First-principles data

According to rev-vdW-DF2, CH2CHCH2-precovered Rh(111) (3.0 CH2CHCH2 per nm²) with adsorbed CH3CHOH (in-plane cell area 1.01 nm²) (remark: this method missed its lab check on clean surfaces) has a formation energy w.r.t. CH4(g) + H2O(g) + H2(g) of 1.73 eV and a ΔE_ads relative to the clean surface (positive = weaker adsorption) of 0.44 eV. According to DD-PBE0 on HSE06 geometries, the Al_Zr–Ti_Hf center in ordered Hf0.5Zr0.5O2 (space group Pc, monoclinic) (polar orthorhombic phase, Hf and Zr in alternate (001) planes, charge -2, spin 1/2, about C1 symmetry, nucleus: Zr with 7 O at 2.05 to 2.23 Å, 3.4 Å from the atom with the most spin) (remark: hardly checked against measurements for such a metal; the isotropic part is numerically unsure by about 3 MHz; the isotropic part lacks core polarization) has an isotropic component of the ⁹¹Zr hyperfine tensor of -6.57 MHz. At the G0W0@ωB97X-D3(BJ)//ωB97X-D3(BJ) level, gaseous Sn(vinyl) (name: vinyltin) (remark: not checked against measurements) shows an ionization energy of occupied level 7, counted from the highest, degenerate levels grouped of 14.4 eV, an ionization energy of occupied level 8, counted from the highest, degenerate levels grouped of 15.8 eV, an ionization energy of occupied level 9, counted from the highest, degenerate levels grouped of 15.9 eV, an ionization energy of occupied level 10, counted from the highest, degenerate levels grouped of 18.8 eV and an ionization energy of occupied level 11, counted from the highest, degenerate levels grouped of 24.0 eV. According to ωB97X-D3(BJ), the transition state of the gas-phase oxidative addition IrCp + HI → IrHCpI (reaction path with spin multiplicity 3) has an imaginary frequency magnitude of 780 1/cm, an overall charge on the first reactant's atoms by Hirshfeld (stockholder) partitioning of -0.20 e and a net spin population on the first reactant fragment of 1.77. At the PBEsol ΔSCF on r2SCAN+rVV10 geometries level, a C atom (in CH3; bonded to 3 H, and to 3 W of the surface) of the adsorbed product of the step AlMe3 → AlMe2* + Me* on (110) surface of tungsten with a 2×1 superstructure of oxygen in threefold hollows at half-monolayer coverage (coverage 0.88 × 10¹⁴ cm⁻²) (remark: not checked against measurements; the product may have lower forms) shows a vacuum-referenced C 1s BE shift (adsorbate-free substrate's work function added) from the vapor-phase AlMe3 value for C with bonds to 3 H and Al of -0.38 eV. According to r2SCAN+rVV10 with HSE06 band edges, Ru_Sb in BiSbTe3 (space group P2/m, monoclinic) (atomically ordered alloy) (remark: this method missed its lab check) has a q_max (stable charge states) of 0.00 e and a lowest stable charge state of -1 e. At the DD-r2SCAN level, the C_Al–La_Al center in α-Al2O3 (space group R-3c, rhombohedral) (minimum-energy configuration at every charge state) (remark: its two charges lie on unlike sites or axes; not checked against measurements) shows a (0/+1) CTL above the VBM of 5.40 eV, a pressure dependence of the (+1/0) level above E_V, d(E_T − E_V)/dP of 0 meV/GPa and a ∂(E_CBM − ε(+1/0))/∂P of 50 meV/GPa. At the HSE06 ΔSCF on r2SCAN geometries level, an O atom (neighbours Ga at 1.83 Å (which has 4 O), Ga at 1.94 Å (5 O), Ga at 2.09 Å (5 O); 1.63 Å from the defect) at an O vacancy (charge +2; the missing O was bonded to 3 Ga; nearest metals Ga at 1.9 Å, Ga at 1.9 Å, Ga at 2.0 Å, Ga at 3.1 Å and Ga at 3.2 Å) in amorphous form of Ga2O3 (remark: not checked against measurements; a learned potential made the glass; without the cell's charged background, about 0.2 eV higher per unit of positive charge) shows an O 1s core-level binding energy shift relative to the O average in the defect-free film of 0.45 eV. According to rev-vdW-DF2, an ordered monolayer of the carboxylic acid C11H5F17O2 (R-COOH → RCOO* + ½ H2, R = 1H,1H,2H,2H-perfluorodecyl) on (111) face of bare nickel (remark: this kind of calculation missed its lab check) has a most favourable monolayer density in terms of energy per molecule (of 2.4, 2.75 and 3.21) of 3.21 molecules/nm². According to r²SCAN, BaF2 (space group Fm-3m, cubic) (fluorite lattice, pulled along [100], free to deform laterally and in shear) (remark: past the first instability in r2SCAN) has a transverse strain along [010] at 32.5% tensile strain of -6.0 %, a transverse strain along [010] at 35% tensile strain of -5.9 %, a transverse strain along [010] at 37.5% tensile strain of -5.6 %, a transverse strain along [010] at 40% tensile strain of -5.2 %, a transverse strain along [010] at 42.5% tensile strain of -4.8 % and a transverse strain along [010] at 45% tensile strain of -4.3 %. According to transition-state theory on RPBE//r2SCAN+rVV10, the reaction SiH3(g) + H* → SiH4(g) (abstraction by a radical) at a surface Si atom on H/3C-SiC(001)-2×1 (A = 1.52 nm² per surface cell) (remark: r2SCAN+rVV10 missed its lab check on barriers; a barrierless path may exist) has a log10 r (r in s⁻¹ per free site), from the gas phase at 1 Torr and 1100 °C of 3.7, a log10 r (r in s⁻¹ per free site), from the gas phase at 1 Torr and 1350 °C of 3.9 and a log10 r (r in s⁻¹ per free site), from the gas phase at 1 Torr and 1600 °C of 4.1. At the PBEsol ΔSCF on HSE06 geometries level, a Si atom (bonded to 3 O at 1.61 to 1.63 Å and 1 Si at 2.34 Å; 4.0 Å from the defect's centre; 0.6 Å into the amorphous SiO2 from the interface) at a Si dangling bond (backed by three O) (charge 0; spin moment 1 μB; 1.2 Å into the amorphous SiO2 from the interface) in a stack of Si(111)–SiO2 interface model 2 (remark: atoms' shifts narrowly missed their lab check; one small model of the interface; the mean of any spin-split line; the frozen core made Si's shifts 12% too large in test molecules; includes this model's interface dipole) shows a Si 2p core-level shift relative to the mean binding energy inside defect-free Si of 2.35 eV.